[vdW-DF2] ZnCu in P4mm, same cell size and shape as MgCu (remark: doubtful): density of states N(E) averaged over approximately EF ± 0.2 eV = 0.304 states/eV per atom
[PW91] L12 TaCo3: elastic stiffness c44 = 175.9 GPa, isotropic Poisson ratio (VRH) = 0.275, polycrystalline longitudinal sound velocity = 5.907 km s⁻¹, polycrystalline transverse sound velocity = 3.292 km s⁻¹, Debye temperature derived from elastic moduli = 477.2 K
[LDA] Cs4HfSnCl12 in R-3m, -1.5% equibiaxial strain in (10-10): atomic volume = 27 A^3/atom
[SevenNet-0+D3(BJ) (machine-learned potential)] Ga4TeSeS2 in P3m1, +1.6% equibiaxial strain in (0001) (remark: without LO-TO splitting): highest-frequency Γ mode without LO–TO splitting = 280 cm^-1
[TPSS] TiNbSi2 in Pmm2 (remark: doubtful: it includes the strain energy of another functional's geometry): E_form = -0.5 eV atom⁻¹
[GGA-PBEsol] CsGeI2Br in Pmmm, -1.6% equibiaxial strain in (001): strain energy = 3.007 meV/atom, mean in-plane stress (negative in compression) = -0.782 GPa
[LDA] cubic caesium lead fluoride, +0.75% equibiaxial strain in (001): calculated energy band gap = 2.6 eV
[PBEsol+D3] bismuth(III) chloride, free-standing 2D crystal, +1.2% in-plane biaxial strain: CBM depth below vacuum = 4.3 eV